At the HSE12 level, the CoSnF6 (10-10) surface [R-3, no. 148] (4.5 Å thin film) shows a largest on-site spin moment of 2.728 Bohr magnetons.

According to r2SCAN, Ag incorporated on the Mg sublattice in MgY4Ga3 [P4/mmm, no. 123] (substituted fraction x = 1/4) has a substitution energy E_sub of -0.58 eV.

According to PET-OMAD-S (machine-learned potential), ZnSiSbAs [I2_12_12_1, no. 24] has an incompressibility of 61 GPa.

At the r2SCAN level, the Ag5SnSe6 (010) surface [C2/m, no. 12] (17.3 Å thin film) shows a WF of 5.10 eV.

According to PET-MAD-S 1.6 (machine-learned potential), Ta3VB4 [Cm, no. 8] has a Hill-averaged shear modulus GH of 204.3 GPa, a Hill Young's modulus EH of 482.0 GPa, a highest Γ-point phonon frequency of the simulation cell of 679.6 1/cm, a ΔH_mix relative to TaB (Cmcm) and VB (Cmcm) of 30.16 meV/atom, a ν_VRH of 0.180 and a vL (polycrystal) of 6.517 km s⁻¹.

According to vdW-DF-C09, Sr2La2O5 [Cmce, no. 64] has a CBM effective mass of 1.17 m_e.

According to r2SCAN+D3(BJ), Sb incorporated on the Se sublattice in 2Ha-TaSe2 (x_Sb = 25%) has an a-axis lattice constant of 3.369 Å, a c of 13.72 Å, a mean distance between the dopant and its 3 nearest neighbours of 2.977 Å and an atomic volume change ΔΩ/Ω0 of 1.019 %.

At the LDA level, Ta incorporated on the Mo sublattice in ordered W0.5Mo0.5Si [P4mm, no. 99] (substituted fraction x = 1/8) shows a N(E) within ~0.4 eV of EF of 0.333 states/eV per atom.

According to r2SCAN0, Na4Zn2TiSnS2Se6 [Cm, no. 8] (remark: doubtful: it includes the strain energy of another functional's geometry) has a ΔH_mix relative to Na2ZnSnSSe3 (Cm) and Na2ZnTiSSe3 (Cm) of 0.842 meV/atom.

According to r2SCAN, the Sc2BiSbO8 (010) surface [Cmmm, no. 65] (3.5 Å thin film) has a conduction band minimum below the vacuum level of 5.27 eV.

According to PET-OMAD-S (machine-learned potential), Ta2MoGa2 [P4/mbm, no. 127] (remark: without LO-TO splitting) has a highest phonon wavenumber at q = 0 (without LO–TO splitting) of 311 1/cm.

At the PBEsol level, Ta4MoRuC2N4 [Cm] shows a ΔEf of -0.54 eV atom⁻¹.

At the BLYP level, Sn incorporated on the vanadium sublattice (site 1 of 2) in MgV2ZrO6 [R3, no. 146] (substituted fraction x = 1/8) shows a computed largest energy gap near the Fermi level of 0.383 eV and a computed energy of the lowest unoccupied state relative to the highest occupied state of 0.000 eV.

At the r2SCAN level, Mg substituting for Al (site 1 of 2) in defect chalcopyrite CdAl2Se4 [I-4] (1 in 10) shows an a-axis lattice constant of 5.796 Å, a c of 10.90 Å, a mean distance between the dopant and its 4 nearest neighbours of 2.553 Å and an atomic volume change ΔΩ/Ω0 of 0.453 %.

At the HSE06 level, the V2Ru (11-20) surface [P-3m1, no. 164] (8.4 Å thin film) (remark: doubtful: it includes the strain energy of another functional's geometry) shows a surface energy σ of 3.21 J/m².

At the r2SCAN level, a neutral Ga-on-P antisite (site 1 of 6) in Ga7P6As [R3m] (42-atom cell) shows a computed energy of the lowest unoccupied state relative to the highest occupied state of 0.000 eV.